formula, symmetry, lab value, theory, Eg (PBE0) [eV]
BeCdF₄, No. 141, -, PBE0, 8.16
ordered Cs₀.₅Rb₀.₅ScO₂, No. 51, -, PBE0, 4.83
rhombohedral TiBaO₃, -, "TiBaO3 (perovskite, P4mm): band gap = 3.3 eV (approximate)", PBE0, 4.73
SrCa4O5, C2/m, -, PBE0, 5.90